ωB97X-D3(BJ) run on gaseous SiCl2(NH2)2, name: diaminodichlorosilane finished: zero-point energy correction = 1.557 eV
rev-vdW-DF2 run on CHCHO on Mo(321) finished: smallest bond length between C of the adsorbate and Mo of the surface = 2.17 Å, smallest bond length between O of the adsorbate and Mo of the surface = 2.09 Å, C-H bond length of the adsorbed species = 1.10 Å, adsorbate C–C bond length = 1.41 Å, C-O bond length of the adsorbed species = 1.40 Å